Relaxed structures from a DFT study of the reaction H2O(g) + CH3* → OH* + CH4(g) (exchange with a surface group; the molecule's H atom bonds to the surface group's C atom, and the rest of the molecule stays on the surface) at a surface In atom on otherwise clean InN(10-10)

They can include metastable forms and reference structures, such as a clean host or a free molecule. Learned potentials proposed many of the starting structures, and made any amorphous part.

A slab (CH22In48N48O), relaxed in r2SCAN+rVV10 with the first 48 atoms held:
120
Lattice="14.1508 0 0 0 11.4112 0 0 0 25" pbc="T T F"
H 0 5.147 6
H 3.538 5.147 6
H 7.075 5.147 6
H 10.613 5.147 6
H 0 10.852 6
H 3.538 10.852 6
H 7.075 10.852 6
H 10.613 10.852 6
H 0 2.487 6.701
H 3.538 2.487 6.701
H 7.075 2.487 6.701
H 10.613 2.487 6.701
H 0 8.193 6.701
H 3.538 8.193 6.701
H 7.075 8.193 6.701
H 10.613 8.193 6.701
In 0 0 7.658
In 3.538 0 7.658
In 7.075 0 7.658
In 10.613 0 7.658
N 0 2.165 7.658
N 3.538 2.165 7.658
N 7.075 2.165 7.658
N 10.613 2.165 7.658
In 0 5.706 7.658
In 3.538 5.706 7.658
In 7.075 5.706 7.658
In 10.613 5.706 7.658
N 0 7.87 7.658
N 3.538 7.87 7.658
N 7.075 7.87 7.658
N 10.613 7.87 7.658
In 1.769 2.853 8.68
In 5.307 2.853 8.68
In 8.844 2.853 8.68
In 12.382 2.853 8.68
N 1.769 5.018 8.68
N 5.307 5.018 8.68
N 8.844 5.018 8.68
N 12.382 5.018 8.68
In 1.769 8.558 8.68
In 5.307 8.558 8.68
In 8.844 8.558 8.68
In 12.382 8.558 8.68
N 1.769 10.723 8.68
N 5.307 10.723 8.68
N 8.844 10.723 8.68
N 12.382 10.723 8.68
N 1.78 2.14 10.705
N 5.307 2.127 10.691
N 8.829 2.143 10.711
N 12.382 2.134 10.705
In 1.766 5.649 10.733
In 8.847 5.649 10.735
In 5.305 5.666 10.722
In 12.385 5.65 10.744
N 1.769 7.829 10.701
N 5.309 7.841 10.704
N 8.844 7.83 10.703
N 12.381 7.831 10.703
In 1.767 11.372 10.734
In 5.307 11.364 10.733
In 8.845 11.374 10.734
In 12.382 11.365 10.736
In 0.008 2.842 11.703
In 3.561 2.833 11.728
In 7.043 2.831 11.734
In 10.609 2.843 11.698
In 0 8.549 11.695
In 3.534 8.555 11.688
In 7.08 8.561 11.689
In 10.613 8.552 11.694
N 0.006 4.999 11.78
N 3.549 4.996 11.756
N 7.062 4.993 11.756
N 10.611 4.998 11.775
N 0 10.703 11.764
N 3.536 10.703 11.758
N 7.078 10.711 11.767
N 10.612 10.706 11.766
N 10.613 2.12 13.786
N 14.143 2.114 13.777
N 3.579 2.152 13.771
N 7.033 2.157 13.802
In 3.483 5.645 13.823
In 7.11 5.651 13.82
N 0.007 7.819 13.781
N 3.543 7.805 13.775
N 7.071 7.807 13.776
N 10.607 7.818 13.78
In 0.025 5.659 13.9
In 10.615 5.662 13.894
In 3.537 11.41 13.858
In 7.082 11.409 13.874
In 10.615 11.375 13.883
In 14.144 11.371 13.88
In 8.828 2.987 14.54
In 1.778 8.72 14.528
In 5.306 8.738 14.495
In 8.838 8.714 14.535
In 12.383 8.698 14.539
In 1.783 2.919 14.581
In 12.386 3.003 14.551
N 5.303 4.953 14.753
N 8.835 5.014 14.835
N 12.39 5.025 14.831
N 1.777 10.739 14.811
N 5.306 10.744 14.799
N 8.84 10.732 14.82
N 12.38 10.717 14.825
N 1.783 4.994 14.859
In 5.295 2.764 14.959
H 5.31 5.299 15.714
H 1.928 4.03 16.706
O 1.873 3.06 16.888
C 5.123 2.176 17.046
H 4.397 1.363 17.124
H 2.71 2.791 17.29
H 6.074 1.788 17.412
H 4.838 3.016 17.685

A slab (CH22In48N48O), relaxed in r2SCAN+rVV10 with the first 48 atoms held:
120
Lattice="14.1508 0 0 0 11.4112 0 0 0 25" pbc="T T F"
H 0 5.147 6
H 3.538 5.147 6
H 7.075 5.147 6
H 10.613 5.147 6
H 0 10.852 6
H 3.538 10.852 6
H 7.075 10.852 6
H 10.613 10.852 6
H 0 2.487 6.701
H 3.538 2.487 6.701
H 7.075 2.487 6.701
H 10.613 2.487 6.701
H 0 8.193 6.701
H 3.538 8.193 6.701
H 7.075 8.193 6.701
H 10.613 8.193 6.701
In 0 0 7.658
In 3.538 0 7.658
In 7.075 0 7.658
In 10.613 0 7.658
N 0 2.165 7.658
N 3.538 2.165 7.658
N 7.075 2.165 7.658
N 10.613 2.165 7.658
In 0 5.706 7.658
In 3.538 5.706 7.658
In 7.075 5.706 7.658
In 10.613 5.706 7.658
N 0 7.87 7.658
N 3.538 7.87 7.658
N 7.075 7.87 7.658
N 10.613 7.87 7.658
In 1.769 2.853 8.68
In 5.307 2.853 8.68
In 8.844 2.853 8.68
In 12.382 2.853 8.68
N 1.769 5.018 8.68
N 5.307 5.018 8.68
N 8.844 5.018 8.68
N 12.382 5.018 8.68
In 1.769 8.558 8.68
In 5.307 8.558 8.68
In 8.844 8.558 8.68
In 12.382 8.558 8.68
N 1.769 10.723 8.68
N 5.307 10.723 8.68
N 8.844 10.723 8.68
N 12.382 10.723 8.68
N 1.785 2.142 10.709
N 5.304 2.127 10.692
N 8.828 2.142 10.708
N 12.384 2.135 10.705
In 1.769 5.649 10.733
In 8.846 5.649 10.736
In 5.304 5.664 10.723
In 12.383 5.651 10.741
N 1.769 7.829 10.702
N 5.307 7.84 10.703
N 8.844 7.829 10.702
N 12.381 7.832 10.703
In 1.77 11.374 10.734
In 5.307 11.364 10.734
In 8.844 11.373 10.734
In 12.381 11.366 10.735
In 0.012 2.842 11.7
In 3.565 2.831 11.742
In 7.042 2.831 11.732
In 10.606 2.843 11.693
In -0.001 8.551 11.691
In 3.534 8.559 11.688
In 7.08 8.559 11.689
In 10.613 8.55 11.695
N 0.005 4.999 11.774
N 3.548 4.994 11.76
N 7.062 4.993 11.755
N 10.612 4.999 11.778
N 0 10.704 11.76
N 3.536 10.708 11.764
N 7.078 10.708 11.765
N 10.612 10.705 11.765
N 10.608 2.119 13.779
N 14.145 2.116 13.777
N 3.587 2.154 13.793
N 7.032 2.157 13.792
In 3.489 5.647 13.826
In 7.11 5.646 13.823
N 0.003 7.823 13.778
N 3.54 7.806 13.773
N 7.075 7.802 13.774
N 10.608 7.819 13.782
In 3.541 -0.001 13.872
In 7.081 0.001 13.873
In 0.015 5.663 13.885
In 10.614 5.663 13.898
In 10.613 11.374 13.881
In 14.142 11.372 13.872
In 8.822 2.984 14.535
In 12.379 3.002 14.532
In 1.777 8.722 14.524
In 5.308 8.729 14.492
In 8.836 8.714 14.534
In 12.381 8.705 14.538
In 1.787 2.91 14.591
N 1.773 5.001 14.837
N 5.302 4.954 14.755
N 8.837 5.011 14.838
N 12.392 5.022 14.839
N 1.771 10.741 14.808
N 5.311 10.732 14.794
N 8.839 10.731 14.819
N 12.38 10.724 14.827
In 5.306 2.763 14.994
H 5.307 5.297 15.718
H 1.694 4.257 16.472
O 1.761 3.327 16.875
C 5.331 2.175 17.073
H 5.911 1.258 17.17
H 4.31 1.983 17.404
H 0.988 3.179 17.431
H 5.765 2.959 17.695

A slab (H18In48N48O), relaxed in r2SCAN+rVV10 with the first 48 atoms held:
115
Lattice="14.1508 0 0 0 11.4112 0 0 0 25" pbc="T T F"
H 0 5.147 6
H 3.538 5.147 6
H 7.075 5.147 6
H 10.613 5.147 6
H 0 10.852 6
H 3.538 10.852 6
H 7.075 10.852 6
H 10.613 10.852 6
H 0 2.487 6.701
H 3.538 2.487 6.701
H 7.075 2.487 6.701
H 10.613 2.487 6.701
H 0 8.193 6.701
H 3.538 8.193 6.701
H 7.075 8.193 6.701
H 10.613 8.193 6.701
In 0 0 7.658
In 3.538 0 7.658
In 7.075 0 7.658
In 10.613 0 7.658
N 0 2.165 7.658
N 3.538 2.165 7.658
N 7.075 2.165 7.658
N 10.613 2.165 7.658
In 0 5.706 7.658
In 3.538 5.706 7.658
In 7.075 5.706 7.658
In 10.613 5.706 7.658
N 0 7.87 7.658
N 3.538 7.87 7.658
N 7.075 7.87 7.658
N 10.613 7.87 7.658
In 1.769 2.853 8.68
In 5.307 2.853 8.68
In 8.844 2.853 8.68
In 12.382 2.853 8.68
N 1.769 5.018 8.68
N 5.307 5.018 8.68
N 8.844 5.018 8.68
N 12.382 5.018 8.68
In 1.769 8.558 8.68
In 5.307 8.558 8.68
In 8.844 8.558 8.68
In 12.382 8.558 8.68
N 1.769 10.723 8.68
N 5.307 10.723 8.68
N 8.844 10.723 8.68
N 12.382 10.723 8.68
N 1.783 2.147 10.726
N 5.292 2.127 10.683
N 8.864 2.126 10.681
N 12.362 2.144 10.726
In 1.767 5.648 10.738
In 12.376 5.644 10.746
In 5.298 5.669 10.718
In 8.86 5.654 10.731
N 1.771 7.831 10.706
N 5.294 7.84 10.702
N 8.854 7.83 10.701
N 12.381 7.829 10.703
In 1.764 11.375 10.735
In 5.31 11.363 10.733
In 8.851 11.363 10.733
In 12.376 11.372 10.739
In 7.081 2.848 11.639
In 3.57 2.828 11.747
In 14.145 2.846 11.71
N 7.062 5.008 11.735
In 7.078 8.54 11.679
In 14.148 8.549 11.695
In 3.532 8.567 11.695
In 10.617 8.554 11.703
N 7.078 10.679 11.736
In 10.578 2.832 11.767
N 0.004 5.001 11.778
N 3.551 4.988 11.771
N 10.61 4.988 11.779
N -0.001 10.706 11.765
N 3.534 10.72 11.769
N 10.614 10.711 11.78
N 7.095 2.104 13.601
N 14.148 2.125 13.802
In 3.496 5.665 13.831
In 7.143 5.655 13.803
N 0.002 7.818 13.783
N 3.549 7.819 13.787
N 7.059 7.806 13.77
N 10.614 7.796 13.778
In 7.104 11.389 13.83
N 10.528 2.138 13.878
N 3.603 2.156 13.868
In 10.59 5.63 13.903
In 14.142 5.659 13.897
In 3.532 11.4 13.881
In 10.601 11.39 13.904
In 14.143 11.376 13.882
In 1.768 8.713 14.538
In 8.844 8.685 14.534
In 12.373 8.701 14.539
In 5.315 8.756 14.508
In 1.778 2.992 14.568
In 12.346 2.981 14.572
N 5.311 4.945 14.749
In 5.46 2.788 14.757
In 8.689 2.941 14.769
N 1.776 5.021 14.844
N 8.826 5.013 14.849
N 12.379 5.006 14.832
N 1.769 10.733 14.819
N 8.834 10.699 14.812
N 12.379 10.721 14.822
N 5.321 10.768 14.791
H 5.345 5.262 15.719
O 7.005 2.584 16.267
H 6.99 3.089 17.087
